Computed values

The reaction [C5H7O2]* + HfCp(OMe)3 → OMe* + [C5H7O2]Hf(C5H5)(OMe)2 (HfCp(OMe)3 = (cyclopentadienyl)trimethoxohafnium) at a full inhibitor layer of acetylacetone (enol) (bound by Hacac + NH2* → C5H7O2* + NH3; 3.4 per nm²), less one molecule per cell, on amorphous Si3N4 with 4.3 NH2 and 4.3 NH per nm² (1.16 nm² cell, gas at 10 Pa) was studied in transition-state theory on ωB97M-V//r2SCAN+rVV10 (remark: not checked against measurements; an unconfirmed saddle; its edge-sharing tetrahedra may be unusually reactive; one patch of a glass that a learned potential made; the slab has a lower form; with estimated vibrations), where its lg(r_net / s⁻¹) per site, competing pathways excluded, T = 150 °C equals -27.8, its lg(r_net / s⁻¹) per site, competing pathways excluded, T = 250 °C equals -23.6 and its lg(r_net / s⁻¹) per site, competing pathways excluded, T = 350 °C equals -20.8.

Within transition-state theory on r2SCAN+rVV10, the reaction O-H* + MoO2Cl2 → O-MoO2Cl* + HCl at a full inhibitor layer of benzotriazole (bound by benzotriazole + OH* → C6H4N3* + H2O; 2.1 per nm²) on amorphous SiO2 with 4.1 OH per nm² (1.45 nm² cell, gas at 10 Pa) (remark: not checked against measurements; one patch of a glass that a learned potential made; the slab has a lower form; with estimated vibrations) is found to have a lg(r_net / s⁻¹) per site, competing pathways excluded, T = 250 °C of -2.2, a lg(r_net / s⁻¹) per site, competing pathways excluded, T = 400 °C of -1.8 and a lg(r_net / s⁻¹) per site, competing pathways excluded, T = 550 °C of -1.5.

Within transition-state theory on r2SCAN+rVV10, the reaction HfCl4 → HfCl3* + Cl* at a full inhibitor layer of butylamine (bound by BuNH2 + OH* → C4H10N* + H2O; 4.2 per nm²) on amorphous HfO₂ surface with an OH density of 6.7 nm⁻² (1.19 nm² slab cell, gas phase at 10 Pa) (remark: not checked against measurements; from a constrained structure, not a true saddle; one patch of a glass that a learned potential made; other bonds change too; the product can fall back, so it assumes a further step that takes 1 s; with estimated vibrations) is found to have a lg(r_net / s⁻¹) per site, competing pathways excluded, T = 150 °C of 4.2, a lg(r_net / s⁻¹) per site, competing pathways excluded, T = 250 °C of 4.1 and a lg(r_net / s⁻¹) per site, competing pathways excluded, T = 350 °C of 3.0.

Within transition-state theory on r2SCAN+rVV10, the reaction Hf(NMe2)4 → Hf(NMe2)3* + NMe2* (Hf(NMe2)4 = tetrakis(dimethylamido)hafnium) at a full inhibitor layer of ethanol (bound by EtOH → C2H5O* + ½ H2; 5.9 per nm²), less one molecule per cell, on clean Mo(110) (1.54 nm² slab cell, gas phase at 10 Pa) (remark: not checked against measurements; a product has no bond to the surface, and might desorb; the inhibitors move aside, over an unknown barrier; the product can fall back, so it assumes a further step that takes 1 s; the reference layer relaxed to a lower form; with estimated vibrations) is found to have a lg(r_net / s⁻¹) per site, competing pathways excluded, T = 150 °C of -31.9, a lg(r_net / s⁻¹) per site, competing pathways excluded, T = 250 °C of -29.5 and a lg(r_net / s⁻¹) per site, competing pathways excluded, T = 350 °C of -27.8.

Within transition-state theory on r2SCAN+rVV10, the reaction [C2H3O2]* + Hf(MeCp)2Me(OMe) → Me* + [C2H3O2]Hf(MeCp)2(OMe)* (Hf(MeCp)2Me(OMe) = methoxo(methyl)bis(methylcyclopentadienyl)hafnium) at a full inhibitor layer of acetic acid (bound by AcOH → C2H3O2* + ½ H2; 7.6 per nm²) on clean Ru(0001) (1.57 nm² slab cell, gas phase at 10 Pa) (remark: not checked against measurements; from a constrained structure, not a true saddle; the final products' energy is unknown; with estimated vibrations) is found to have a lg(r_net / s⁻¹) per site, competing pathways excluded, T = 150 °C of -48.2, a lg(r_net / s⁻¹) per site, competing pathways excluded, T = 250 °C of -39.9 and a lg(r_net / s⁻¹) per site, competing pathways excluded, T = 350 °C of -34.1.

The reaction O-H* + MoO2Cl2 → O-MoO2Cl* + HCl at a full inhibitor layer of butylphosphonic acid (bound by BuPO3H2 + OH* → PC4H10O3* + H2O; 5.4 per nm²), less one molecule per cell, on amorphous Al₂O₃ surface with an OH density of 7.2 nm⁻² (1.11 nm² slab cell, gas phase at 10 Pa) was studied in transition-state theory on HSE06-D3(BJ)//r2SCAN+rVV10 (remark: not checked against measurements; a higher saddle may lie on the way; one patch of a glass that a learned potential made; the reference layer relaxed to a lower form; the slab has a lower form; with estimated vibrations), where its lg(r_net / s⁻¹) per site, competing pathways excluded, T = 250 °C equals 1.3, its lg(r_net / s⁻¹) per site, competing pathways excluded, T = 400 °C equals 0.7 and its lg(r_net / s⁻¹) per site, competing pathways excluded, T = 550 °C equals 0.4.

The reaction [C6H5S]* + Hf(NMe2)4 → NMe2* + [C6H5S]Hf(NMe2)3 (Hf(NMe2)4 = tetrakis(dimethylamido)hafnium) at a full inhibitor layer of benzenethiol (bound by PhSH → C6H5S* + ½ H2; 5.4 per nm²), less one molecule per cell, on clean Cu(111) (1.48 nm² slab cell, gas phase at 10 Pa) was studied in transition-state theory on rev-vdW-DF2//r2SCAN+rVV10 (remark: not checked against measurements; a higher saddle may lie on the way; an inhibitor lifts off the surface, over an unknown barrier; from a constrained structure, not a true saddle; with estimated vibrations), where its lg(r_net / s⁻¹) per site, competing pathways excluded, T = 150 °C equals -26.5, its lg(r_net / s⁻¹) per site, competing pathways excluded, T = 250 °C equals -22.5 and its lg(r_net / s⁻¹) per site, competing pathways excluded, T = 350 °C equals -19.7.

Within transition-state theory on optB88-vdW//r2SCAN+rVV10, the reaction Ru(tmm)(CO)3 → Ru(tmm)(CO)3* (between the inhibitors; Ru(tmm)(CO)3 = tricarbonyl(trimethylenemethane)ruthenium) at a full inhibitor layer of butanal (bound by butanal → C4H7O* + ½ H2; 4.0 per nm²), less one molecule per cell, on clean W(110) (1.48 nm² slab cell, gas phase at 10 Pa) (remark: not checked against measurements; from a constrained structure, not a true saddle; the inhibitors move aside, over an unknown barrier; the top may be a constrained point on the way into the layer; with estimated vibrations) is found to have a lg(r_net / s⁻¹) per site, competing pathways excluded, T = 150 °C of -7.8, a lg(r_net / s⁻¹) per site, competing pathways excluded, T = 250 °C of -7.0 and a lg(r_net / s⁻¹) per site, competing pathways excluded, T = 350 °C of -6.4.

The reaction O-H* + Ru(EtCp)(dmpd) → O-Ru(dmpd)* + EtCpH (Ru(EtCp)(dmpd) = (2,4-dimethylpentadienyl)(ethylcyclopentadienyl)ruthenium) on amorphous Ta₂O₅ surface with an OH density of 4.7 nm⁻² (1.27 nm² slab cell, gas phase at 10 Pa) was studied in transition-state theory on r2SCAN+rVV10 (remark: this method missed its lab check on sticking probabilities; one patch of a glass that a learned potential made; the product can fall back, so it assumes a further step that takes 1 s; the saddle may be that of another motion; the slab has a lower form; with estimated vibrations), where its lg(r_net / s⁻¹) per site, competing pathways excluded, T = 150 °C equals -6.3, its lg(r_net / s⁻¹) per site, competing pathways excluded, T = 250 °C equals -6.6, its lg(r_net / s⁻¹) per site, competing pathways excluded, T = 350 °C equals -7.7 and its lg(r_net / s⁻¹) per site, competing pathways excluded, T = 450 °C equals -8.2.

The reaction MoOCl4 → MoOCl3* + Cl* at a full inhibitor layer of pyridine (bound by pyridine → C5H4N* + ½ H2; 4.5 per nm²) on bare TiN(100) (1.78 nm² cell, gas at 10 Pa) was studied in transition-state theory on r2SCAN+rVV10 (remark: not checked against measurements; a product has no bond to the surface, and might desorb; each molecule is taken to wait as the bound ion; its electronic state is in doubt; the adsorbed precursor is ionized, so this holds only at about one per cell; the product can fall back, so it assumes a further step that takes 1 s; with estimated vibrations), where its lg(r_net / s⁻¹) per site, competing pathways excluded, T = 250 °C equals -3.2, its lg(r_net / s⁻¹) per site, competing pathways excluded, T = 400 °C equals -2.9 and its lg(r_net / s⁻¹) per site, competing pathways excluded, T = 550 °C equals -2.7.